Task: estimate the r2SCAN+rVV10 result for NaCdBi (space group Pnma).
Answer: net moment 0.00 μB per atom

Q: What does r2SCAN meta-GGA give for BaAlSnH (space group P3m1)?
A: The net moment is 0.00 μB per atom.

Task: estimate the r2SCAN meta-GGA result for LaAuSn3 (space group I4mm).
Answer: net moment 0.00 μB per atom

Q: What does r2SCAN+rVV10 give for Cs2GaIBr6 (space group C2/c)?
A: The net moment is 0.00 μB per atom.

Task: estimate the r2SCAN meta-GGA result for HgPb (space group P4/mmm).
Answer: net moment 0.00 μB per atom

Q: What does r2SCAN meta-GGA give for Y3PS3 (space group Pm-3m)?
A: The net moment is 0.00 μB per atom.

Task: estimate the r2SCAN meta-GGA result for As1 Co1 Na1 (space group P4/nmm) (remark: the magnetic order is undecided).
Answer: net moment 0.00 μB per atom

Task: estimate the r2SCAN meta-GGA result for Sr3GeN (space group Pnma).
Answer: net moment 0.00 μB per atom

Q: What does HSE06+D3 give for HfSe3 (hafnium triselenide) (space group P21/m)?
A: The net moment is 0.00 μB per atom.

Task: estimate the r2SCAN+rVV10 result for NaCN (sodium cyanide) (space group Imm2).
Answer: net moment 0.00 μB per atom

Q: What does GGA-PBEsol give for Ga2 N4 Zn1 Zr1 (space group R3m)?
A: The net moment is 0.00 μB per atom.

Task: estimate the DFT-LDA result for Al1 Ga1 Y1 (space group P-6m2).
Answer: net moment 0.00 μB per atom

Task: estimate the r2SCAN+rVV10 result for Hg1 O3 V1 (space group P21/c).
Answer: net moment 0.00 μB per atom

Task: estimate the r2SCAN meta-GGA result for Ga2GeTe (space group I-42d).
Answer: net moment 0.00 μB per atom

Q: What does GGA-PBEsol give for Mg2Ga2Al (space group P4/mbm)?
A: The net moment is 0.00 μB per atom.

Q: What does HSE06 hybrid DFT give for Ruddlesden-Popper strontium orthostannate (space group I4/mmm)?
A: The net moment is 0.00 μB per atom.

Q: What does HSE06 hybrid DFT give for beta-strontium cyanamide?
A: The net moment is 0.00 μB per atom.

Q: What does GGA-PBEsol give for F3 Ge1 K1 (space group R3c)?
A: The net moment is 0.00 μB per atom.

Task: estimate the r2SCAN meta-GGA result for C1 Hf1 N1 Nb1 (space group P4/mmm).
Answer: net moment 0.00 μB per atom

Q: What does r2SCAN meta-GGA give for Au1 Ba2 H4 (space group I4/mmm)?
A: The net moment is 0.00 μB per atom.

Q: What does r2SCAN+rVV10 give for Pb1 Th1 (space group Fm-3m)?
A: The net moment is 0.00 μB per atom.

Task: estimate the vdW-DF3-opt2 result for Mo1 Ta1 Te1 (space group P4/nmm).
Answer: net moment 0.00 μB per atom

Q: What does r2SCAN meta-GGA give for Pb3 S1 Se3 Tl1 (space group Pm-3m)?
A: The net moment is 0.00 μB per atom.

Q: What does r2SCAN meta-GGA give for Ca2 Cd1 O4 Sr1 (space group Cmmm)?
A: The net moment is 0.00 μB per atom.